Computed values

| formula | case | method | remark | log10 of the uptake rate ratio of W(110) to SiOCH at 250 °C | log10 of the uptake rate ratio of W(110) to SiOCH at 350 °C |
|---|---|---|---|---|---|
| bare W(110) versus methylated amorphous SiO2 (a model of SiOCH), with 2.8 Si-CH3 and 1.4 OH per nm² | initial uptake of bis(ethylcyclopentadienyl)ruthenium after the inhibitor aniline (100 Pa; a layer with a one-molecule gap in each cell wherever it stays), precursor at 10 Pa | transition-state theory on optB88-vdW//r2SCAN+rVV10 (no better than guessing on published processes) | r2SCAN+rVV10 missed its lab check on sticking probabilities; first steps on ideal surfaces, not a film's selectivity; one patch of a glass that a learned potential made; the slab may have a lower form; this approach missed its lab check on selectivity; uptake on SiOCH is rough; uptake on W(110) may be too high | 14.7 | 12.4 |